Computed values

Crystal	Symmetry	Theory	Bulk modulus B_0 [GPa]
Y₃AlO₆	#8	MACE-MPA-0 (machine-learned potential)	115
ordered Al₀.₈In₀.₂N	#166	PET-OMat-S (machine-learned potential)	218
InGaNAs	#24	PBE	82
WSe₃	#221	WC	82